| Formula | Symmetry | Case | Theory | Remark | Result | experiment |
|---|---|---|---|---|---|---|
| BaSe3 | P-421m, tetragonal | (001)-plane biaxial strain: +1.5% | r²SCAN | - | lowest optical-branch frequency at the BZ center (negative for an imaginary mode) 54.64 1/cm | - |
| orthorhombic SiS2 | Ibam, orthorhombic | uniaxial [010] strain of -0.75% | PBE+D3(BJ) | - | electron band mass 0.90 m₀ | - |
| Mo4SeS7 | Cm, monoclinic | (001)-plane biaxial strain: +1.5% | PBE+D3(BJ) | - | theoretical E_g 0.83 eV | - |
| AlB7N8 | Fmm2, orthorhombic | external pressure of 2 GPa | r²SCAN+D3(BJ) | - | hole eff. mass (directional harmonic avg.) 1.308 m₀ | - |
| LiVS3 | R3c | - | GGA-PBE | - | theoretical density 2.891 g/cm³; average nearest-neighbor distance 2.239 Å; a 6.149 Å; cell length c 16.22 Å; V-site bond length averaged over the 3 nearest neighbours 2.178 Å | - |
| CuBiSe2 | R3m | - | GGA-PBE | doubtful: it includes the strain energy of another functional's geometry | ΔE_f -0.09 eV/atom | CuBiSe2 (phase not stated): formation enthalpy -0.2744 eV/atom (298 K, EMF) |
| ScInN2 | R-3m, rhombohedral | (10-10)-plane biaxial strain: +1% | PET-OMAD-S+D3(BJ) (machine-learned potential) | - | cell volume per atom 11.7 A^3/atom | - |
| bcc Sb | - | - | PBE+D3(BJ) | - | compression modulus 70 GPa | Sb (R-3m): bulk modulus 38.3 GPa (measurement temperature between 1 and 300 K) |